First-principles data

According to DFT-r2SCAN, migration of the platinum interstitial in c-BN (path: the lowest for long-range travel, charge 0) (remark: not checked against measurements) has a migration barrier at a hydrostatic volume change of -1.5% of 4.303 eV, a migration barrier at a hydrostatic volume change of +1.5% of 4.384 eV, a migration barrier at -2% biaxial strain in the (001) plane in the most favourable orientation of 4.678 eV, a migration barrier at +2% biaxial strain in the (001) plane in the most favourable orientation of 4.580 eV, a migration barrier at -1% strain under uniaxial stress along [110] in the most favourable orientation of 4.451 eV and a migration barrier at +1% strain under uniaxial stress along [110] in the most favourable orientation of 4.454 eV.
At the DFT-r2SCAN level, migration of the calcium interstitial in CuAu-I ordered In<sub>0.5</sub>Ga<sub>0.5</sub>As (an ordered alloy, path: the lowest for long-range travel within one plane, charge +2) (remark: a rival form or path lies close; not checked against measurements) shows a migration barrier at a hydrostatic volume change of -1.5% of 1.277 eV, a migration barrier at a hydrostatic volume change of +1.5% of 1.196 eV, a migration barrier at -2% biaxial strain in the (001) plane of 1.292 eV, a migration barrier at +2% biaxial strain in the (001) plane of 1.159 eV, a migration barrier at -1% strain under uniaxial stress along [100] of the tetragonal cell in the most favourable orientation of 1.216 eV and a migration barrier at +1% strain under uniaxial stress along [100] of the tetragonal cell in the most favourable orientation of 1.184 eV.
At the DFT-r2SCAN level, diffusion of the Sc<sub>Mg</sub>-V<sub>Mg</sub> complex in rocksalt MgO (path: the lowest for long-range travel, charge -1) (remark: a rival form or path lies close; not checked against measurements) shows a migration barrier at a hydrostatic volume change of -1.5% of 3.052 eV, a migration barrier at a hydrostatic volume change of +1.5% of 2.931 eV, a migration barrier at -2% biaxial strain in the (001) plane in the most favourable orientation of 2.950 eV, a migration barrier at +2% biaxial strain in the (001) plane in the most favourable orientation of 2.688 eV, a migration barrier at -1% strain under uniaxial stress along [110] in the most favourable orientation of 2.955 eV and a migration barrier at +1% strain under uniaxial stress along [110] in the most favourable orientation of 2.798 eV.
According to DFT-PBEsol, Ta migration by the vacancy mechanism in Au (Fm-3m) (path: the lowest for long-range travel, on Au's site, paired with a vacancy of Au) (remark: this method missed its lab check) has a migration barrier at a hydrostatic volume change of -1.5% of 1.971 eV, a migration barrier at a hydrostatic volume change of +1.5% of 1.870 eV, a migration barrier at -2% biaxial strain in the (111) plane in the most favourable orientation of 1.944 eV, a migration barrier at +2% biaxial strain in the (111) plane in the most favourable orientation of 1.886 eV, a migration barrier at -1% strain under uniaxial stress along [100] in the most favourable orientation of 1.892 eV and a migration barrier at +1% strain under uniaxial stress along [100] in the most favourable orientation of 1.848 eV.